With r2SCAN meta-GGA, we obtain for Au₇Cd₂Ga₂ intermetallic in C2/m, #12 a computed energy band gap of 0.00 eV.
Calculations on the point defect Pb_Bi in BiIn₃Se₆ (bismuth indium selenide) in P2₁/m, #11 (1 in every 4 substituted) with MACE-MPA-0+D3(BJ) (machine-learned potential) yield an energy of substitution of 0.09 eV.
With N12, we obtain for the point defect Al_Pt in a sheet of HfSnPtS₆ (hafnium tin platinum sulfide) (1 in every 4 substituted) a computed largest energy gap near the Fermi level of 1.564 eV and a computed energy of the lowest unoccupied state relative to the highest occupied state of 0.000 eV.
With r2SCAN meta-GGA, we obtain for Zr₄GaSnC₂ (zirconium gallium tin carbide) in P6̄m2, #187 a DOS near EF (about ±0.4 eV) of 0.303 states/eV per atom.
Calculations on the (112̄0) facet of MgV₄AlC₂ (magnesium vanadium aluminum carbide) in P6̄m2, #187 (d_slab = 5.8 Å) with HSE06 hybrid DFT (remark: doubtful: it includes the strain energy of another functional's geometry) yield a surface energy σ of 2.66 J/m².
With DFT (PBEsol), we obtain for the (110) facet of BaScAuTe₃ (barium scandium gold telluride) in P2₁/m, #11 (d_slab = 11.5 Å) an ionisation energy of 4.21 eV.
Calculations on F substituting for O (next to 1 Mo) in NaH3Co2Mo2O10 in C2/m (1 in 20) with r2SCAN meta-GGA yield a total spin magnetic moment of the cell of 11 μ_B and a maximum atom-resolved spin moment of 2.606 μ_B.
With PET-OMat-S (machine-learned potential), we obtain for the neutral point defect Pt_Ga (site 2 of 3) in Sr₂Rh₃PtGa₄ intermetallic in P4̄m2, #115 (30-atom supercell, referenced to the pure elements) a defect formation energy of 0.69 eV.
Calculations on the point defect Ni_Pd in SrMg₄Pd₂ intermetallic in P4₂/mnm, #136 (1 in every 8 substituted) with HSE06 hybrid DFT yield a DOS near EF (about ±0.4 eV) of 0.363 states/eV per atom.
Calculations on the point defect P_S in MnS (manganese sulfide) in I4̄m2, #119 (1 in every 16 substituted) with SOGGA yield a computed largest energy gap near the Fermi level of 0.439 eV and a computed energy of the lowest unoccupied state relative to the highest occupied state of 0.000 eV.
With HSE06 hybrid DFT, we obtain for Na₃AgTe₄O₁₄ in C2/m, #12 a computed energy band gap of 1.15 eV.
Calculations on the point defect Te_Br in Ba₂F₂BrI in P4mm, #99 (1 in every 4 substituted) with DFT (PBEsol) yield a total spin magnetic moment of the cell of 1 μ_B.
With r2SCAN meta-GGA, we obtain for Pt₈Al₂Si (platinum aluminum silicide) in P1̄, #2 a DOS near EF (about ±0.4 eV) of 0.411 states/eV per atom.
With PET-OMat-S (machine-learned potential), we obtain for Y₄ScAs₅ (yttrium scandium arsenide) in I4/m, #87 (remark: without LO-TO splitting) a highest-frequency Γ mode without LO–TO splitting of 197 cm⁻¹.
Calculations on arsenopyrite-type cobalt diantimonide with HSE06 hybrid DFT yield a computed energy band gap of 0.00 eV. In experiments on CoSb2 (P21/c), the band gap is 0.17 eV (thermal gap).
With DFT (PBEsol), we obtain for the neutral point defect Mg_Zn in Mg₇Zn intermetallic in P3m1, #156 (72-atom supercell, Mg-rich conditions) a defect formation energy of 0.00 eV.
With HSE06 hybrid DFT, we obtain for Pt2Au3Ag2 in C2/m (remark: doubtful: it includes the strain energy of another functional's geometry) a formation energy per atom of -0.04 eV per atom.
With DFT-LDA, we obtain for the point defect Ge_Bi (next to 2 S and 4 Te) in a sheet of Bi₂Sb₄S₄Te₅ (1 in every 4 substituted) (remark: doubtful) a total spin magnetic moment of the cell of 0.026 μ_B and a maximum atom-resolved spin moment of 0.003 μ_B.
With r²SCAN+rVV10, we obtain for NbMo5Ir2 in P-4m2 a DOS near EF (about ±0.4 eV) of 1.018 states/eV per atom.
Calculations on Pt₁₀ZnHgAl₄ intermetallic in Immm, #71 with DFT (PBEsol) yield a V/N of 14.8 Å3/atom.
With HSE12s, we obtain for the point defect Cl_Se in MgPb₂S₂Se in P3m1, #156 (1 in every 4 substituted) a computed largest energy gap near the Fermi level of 0.432 eV, a computed energy of the lowest unoccupied state relative to the highest occupied state of 0.000 eV, a total spin magnetic moment of the cell of 1 μ_B and a maximum atom-resolved spin moment of 0.054 μ_B.
Calculations on Nb substituting for Si (site 2 of 4) in SiO2 in P1 (25% Nb) with DFT-LDA (remark: doubtful: differences from other cells or methods may come from unequal k-meshes, smearings or other settings) yield a maximum atom-resolved spin moment of 0.746 μ_B.
With r²SCAN+rVV10+SOC, we obtain for the neutral point defect V_Se (next to 2 Sn and 1 Ti) in TiSn₂PtSe₈ (titanium tin platinum selenide) in P2/m, #10 (cell size N_atoms = 24) a DOS near EF (about ±0.4 eV) of 0.178 states/eV per atom.
With HSE12s, we obtain for HfZrTaS₆ (hafnium zirconium tantalum sulfide) in P312, #149 a DOS near EF (about ±0.2 eV) of 0.348 states/eV per atom.
With HSE06 hybrid DFT, we obtain for the point defect Mg_In (next to 2 As and 2 P) in In₃PAsSb in P4̄m2, #115 (1 in every 12 substituted) a computed largest energy gap near the Fermi level of 0.317 eV and a computed energy of the lowest unoccupied state relative to the highest occupied state of 0.000 eV.
Calculations on the (110) surface of Cu2HgSiS2Se2 in Fmm2 (13.9 Å film) with r²SCAN+SOC (remark: doubtful: it includes the strain energy of another functional's geometry) yield a surface energy σ of 0.55 J/m².
Calculations on the point defect Bi_Se (site 3 of 3) in ZrSe₃ (zirconium triselenide) in P2₁/m, #11 (dopant: Bi, 4.17%) with r²SCAN+D3(BJ) yield a computed energy of the lowest unoccupied state relative to the highest occupied state of 0.000 eV.
With DFT-LDA, we obtain for the (001) facet of La₂GaN₃ (lanthanum gallium nitride) in C2/c, #15 (d_slab = 11.9 Å) a CBM depth below vacuum of 2.63 eV.
Calculations on the (001) surface of W2Mo in Cmcm (6.7 Å film) with DFT-LDA (remark: doubtful) yield a DOS near EF (about ±0.2 eV) of 0.895 states/eV per atom.
With MS-PBEl, we obtain for the (101) facet of Zr₄Ag intermetallic in I4/mmm, #139 (d_slab = 9.4 Å) a DOS near EF (about ±0.2 eV) of 1.187 states/eV per atom.
With PET-OMAD-S (machine-learned potential), we obtain for Hf₃Ru₂Ga intermetallic in P4/mmm, #123 a G_Hill of 60.60 GPa, an E_Hill of 161.7 GPa, an elastic stiffness constant C11 of 235.2 GPa, an elastic stiffness constant C12 of 144.8 GPa, an elastic stiffness constant C13 of 123.5 GPa and an elastic stiffness constant C33 of 212.0 GPa.
Calculations on the neutral point defect V_Si (site 2 of 5) in Sn₂Si₅ (tin silicide) in C2/m, #12 (cell size N_atoms = 42) with r²SCAN+rVV10 yield a computed energy of the lowest unoccupied state relative to the highest occupied state of 0.000 eV.